First-principles data

Calculations on Ti4CoIr3Ge4 (Pm) with DFT-r2SCAN yield a ΔE_f of -0.72 eV/atom.

With rev-vdW-DF2, we obtain for MoVPtWSe8 (P2) a ΔE_f of -0.45 eV/atom.

Calculations on Co8Fe4SiGe3 (Pm-3m) with DFT-PBEsol yield a ΔE_f of -0.24 eV/atom.

With DFT-PBEsol, we obtain for monoclinic Ti8Al2C3NO2 (Cm) a ΔE_f of -1.47 eV/atom.

Calculations on GaBP2 (Cmmm) with r2SCAN-L yield a ΔE_f of -0.22 eV/atom.

With HSE06+D3(BJ), we obtain for PdZrWSe6 (Cm) (remark: doubtful: it includes the strain energy of another functional's geometry) a ΔE_f of -0.71 eV/atom.

Calculations on Ba6Al3GaGe2Si2 (P1) with DFT-r2SCAN yield a ΔE_f of -0.55 eV/atom.

Calculations on Cs2KInBr4 (I4/mmm) with DFT-HSE06 yield a ΔE_f of -1.62 eV/atom.

Calculations on monoclinic Sc6IrRh3Cu2 (Cm) with DFT-PBEsol yield a ΔE_f of -0.76 eV/atom.

With DFT-PBEsol, we obtain for Ag3AsS4 (Pmn21) a ΔE_f of -0.09 eV/atom.

Calculations on monoclinic Ti2WCo3Al2Ge (Pm) with PET-OMat-S (machine-learned potential) yield a ΔE_f of -0.30 eV/atom.

With DFT-r2SCAN, we obtain for hexagonal tin dioxide (P6_322) a ΔE_f of -1.40 eV/atom. Measurements on SnO2 (tetragonal, P42/mnm) find a formation enthalpy of -577.63 kJ/mol (298 K).